DFT results

DFT (LDA) gives cubic ordered In0.5Ga0.5P0.25As0.75 (F-43m) (remark: doubtful: it includes the strain energy of another functional's geometry) a formation energy of -0.24 eV per atom.